DFT (r2SCAN) predicts that the (21̄1̄3) surface of rhombohedral MgPt₃Ga₃ [R3̄, rhombohedral] has a work function of 4.34 eV.
DFT (r2SCAN) gives Pd13B2 [P-1] an E_f of -0.17 eV atom⁻¹.
DFT (r2SCAN) gives orthorhombic Sc₆MgIr₅ [Immm, orthorhombic] an E_f of -0.96 eV atom⁻¹.
r2SCAN+rVV10, from the optical spectrum predicts that Hf5Sn3 [P63/mcm] has a Drude plasma energy ħω_p of 2.68 eV.
DFT (r2SCAN) predicts that tetragonal Ra₃RuO₇ [P4/mbm, tetragonal] has a volume of 16.7 Å^3/atom.
r2SCAN+U gives rhombohedral CaVO₂ [R3̄m, rhombohedral] a phonon mean free path at 50% cumulative lattice thermal conductivity at 300 K (BTE, r2SCAN+U) of 50.4 nm and a r2SCAN+U BTE 4ph share of heat-carrying phonon scattering at T = 300 K of 5.4 %.
Boltzmann equation in r2SCAN predicts that tetragonal CuIn₂AsTe₂ [I4̄m2, tetragonal] (remark: without scattering by electrons) has a ratio of largest to smallest principal lattice thermal conductivity at 300 K from the phonon Boltzmann equation at the r²SCAN level of 1.44, a minimum over directions of the lattice thermal conductivity κl at 300 K from r2SCAN Boltzmann transport of 6.72 W/mK and an average κL at 300 K (BTE, r2SCAN) of 8.71 W/mK.
optB86b-vdW gives Ba4Ga3Si [Amm2] a magnetization M of 0.00 Bohr magnetons per atom.
r2SCAN, for the best-conducting or the mean polarisation gives kappa-Zr₉Mo₄Co a lowest plasmon energy (best-conducting or mean polarization) of 18.98 eV.
Boltzmann equation in the hybrid HSE06 predicts that Y2SiS [I41/amd] (temperature: 300) has a phonon ⟨Γ/ω⟩ at 300 K (HSE06, BTE) of 0.79 % and an off-diagonal share of the lattice thermal conductivity at 300 K in an HSE06 BTE calculation of 1.32 %.
DFT (r2SCAN) predicts that orthorhombic Sc₂OSe₂ [Pnma, orthorhombic] (temperature: 300) has a phonon thermal conductivity κph in the direction where it is highest, from the Boltzmann equation with r2SCAN at 300 K of 6.21 W/mK, a Tr(κL)/3 of the isotopically pure material at 300 K (BTE, r2SCAN functional) of 3.62 W/mK, a 4-phonon to total scattering rate ratio for heat-carrying modes (phonon BTE, r2SCAN, 300 K) of 6.6 %, a thermal-conductivity-weighted median phonon mean free path at 300 K from r2SCAN BTE calculations of 15.5 nm, a lattice contribution to the thermal conductivity along a at 300 K (Boltzmann transport, r2SCAN functional) of 1.86 W/mK and a BTE-calculated b-direction phonon thermal conductivity κph at 300 K in r2SCAN of 6.21 W/mK.
r2SCAN+rVV10 predicts that the (101) surface of orthorhombic Ba₅Sb₂O₂ [Ima2, orthorhombic] has a surface energy σ of 0.63 J/m^2.
r2SCAN0 predicts that rhombohedral AlAsO₃ [R3̄, rhombohedral] has an optical permittivity ε_opt of 2.95, a min ω_opt(Γ) of 198 cm⁻¹ and a highest Γ-point phonon frequency including LO–TO splitting of 896 cm⁻¹.
DFT (r2SCAN) gives orthorhombic NbCoAs [Pnma, orthorhombic] a G of 97 GPa and a Young's modulus of elasticity of 253 GPa.
hybrid DFT (HSE06) gives TlTaCl6 [C2/c] a calculated bandgap energy of 3.79 eV.
DFT (r2SCAN) gives orthorhombic Ti₂Zn₃Al₃ [Pmmm, orthorhombic] a magnetization M of 0.00 Bohr magnetons per atom.
vdW-DF3-opt2 predicts that hexagonal NbTeSe [P6₃mc, hexagonal] has an E_f of -0.65 eV atom⁻¹.
hybrid DFT (HSE06) predicts that rhombohedral In₆WO₁₂ [R3̄, rhombohedral] has a calculated smallest direct band-gap energy Eg,dir of 3.76 eV and a calculated energy gap including spin-orbit interaction of 3.75 eV.
r2SCAN+U predicts that tetragonal NaGdCu₂F₈ [I422, tetragonal] has a crystal density of 5.08 g cm⁻³ and a formation energy with respect to competing phases of -4 meV atom⁻¹.
r2SCAN+rVV10 predicts that tetragonal CuIn₂Se₄ [I4̄, tetragonal] has a minimum principal-axis plasma energy ħω_p,min of 2.54 eV, an ωp,mid/ωp,max (principal values) of 1, a fraction of incident solar radiation absorbed by a flat surface of 71 %, a light transmittance τv of a layer of thickness 10 nm under daylight illumination of 82 %, a quasi-static Q_LSPR (−ε1/ε2) at 633 nm of 0.00 and a reflectivity at 633 nm of 16 %.
DFT (r2SCAN) predicts that monoclinic Y₆RhS₅ [C2/m, monoclinic] has a magnetization M of 0.00 Bohr magnetons per atom.
r2SCAN+rVV10 gives the (101̄7) surface of rhombohedral ordered Bi₂Te₁.₅Se₁.₅ [R3m, rhombohedral] a surface energy σ of 0.48 J/m^2.
DFT (r2SCAN) gives the (101̄2) surface of trigonal Cd₄Ta₂O₉ [P3̄c1, trigonal] a surface energy σ of 0.98 J/m^2.
hybrid DFT (HSE06) predicts that chekhovichite (Bi₂Te₂O₅(TeO₃)₂) has a calculated smallest direct band-gap energy Eg,dir of 4.20 eV, a calculated energy gap including spin-orbit interaction of 3.74 eV, a crystal density of 6.76 g cm⁻³ and a formation energy with respect to competing phases of -4 meV atom⁻¹. When Bi2Te2O5(TeO3)2 (chekhovichite, P21) is measured, the density is 6.88 g/cm³ (measured specific gravity).
DFT (r2SCAN) predicts that LaCu3Fe4O12 [Im-3] has a magnetization M of 0.70 Bohr magnetons per atom.
DFT (r2SCAN) predicts that monoclinic Pb₂P₃O₁₀ [Cm, monoclinic] has an E_f of -2.04 eV atom⁻¹.
DFT (r2SCAN) predicts that hexagonal Sc₃PdAl₃Si₂ [P6̄2m, hexagonal] has a magnetization M of 0.00 Bohr magnetons per atom.
r2SCAN+rVV10, quasi-harmonic to first order gives CuGeAsTe [R3m] a r²SCAN mean coefficient of linear thermal expansion (CLTE) between 300 and 1000 K of 8.4 ×10⁻⁶ K⁻¹, an αV BT (300 K, r²SCAN) of 1.51 MPa/K, a mode-averaged Grüneisen parameter at 300 K calculated with the r²SCAN functional of 0.92, a mean linear thermal expansion coefficient at 300 K from r2SCAN of 7.8 ×10⁻⁶ K⁻¹, an axial thermal expansivity along a at T = 300 K from r²SCAN of 7.4 ×10⁻⁶ K⁻¹ and a r2SCAN b-axis CTE at 300 K of 7.4 ×10⁻⁶ K⁻¹.
r2SCANh predicts that monoclinic Ca₂YNbO₆ [P2₁/c, monoclinic] has a static dielectric constant of 37.6. In the lab, CaY0.5Nb0.5O3 (alloy) shows a static permittivity of 31 (ceramic, microwave frequency).
DFT (r2SCAN) predicts that orthorhombic Hf₅C₄N [Immm, orthorhombic] has a volume of 12.3 Å^3/atom.
hybrid DFT (HSE06) gives Dy2V2O7 [Fd-3m] a volume of 11.2 Å^3/atom.
Ziman's formula (on r2SCAN's electron-phonon coupling, with PBEsol's spin-orbit correction) gives orthorhombic Th₅GeAs₄ [Immm, orthorhombic] a temperature coefficient of the phonon-limited resistivity at 300 K (r2SCAN, with any spin-orbit correction) of 0.351 % per K.